Simulation summary

Formula & Case & Functional & Remark & E_B(Zn 2p3/2) (adsorbate-free surface E_vac = 0, calibrated to one experimental line) [eV] \\
\hline
non-crystalline InGaZnO4 carrying 6.9 OH per nm² of surface & surface Zn atom (bonded to 4 O; 1.1 Å below the adsorbate-free surface's top heavy atom) beside intact adsorbed TiCl4, θ = 0.86 nm⁻² & HSE06 ΔSCF on r2SCAN+rVV10 geometries & its lab check passed, but had no case like this; one small patch, and a learned potential made the glass; the surface is metastable, as it has a lower form; its calibration, in a metal, may not carry over; a bond of the surface opens & 1026.93 \\
hydroxylated wurtzite ZnO(0001) with a bridging OH density of 5.6 × 10¹⁴ cm⁻² & surface Zn atom (bonded to 3 O, and to Br of the adsorbate; 1.4 Å below the adsorbate-free surface's top heavy atom; one of 2 alike) beside reacted HBr (split into Br (on Zn) and H (on O)), θ = 0.92 nm⁻² & r2SCAN ΔSCF on r2SCAN+rVV10 geometries & its lab check passed, but had no case like this; the slab has an unscreened polarization field; the slab's own field lowers the top's lines by roughly 0.2 eV against the substrate's; its calibration, in a metal, may not carry over; other products may be lower & 1024.57 \\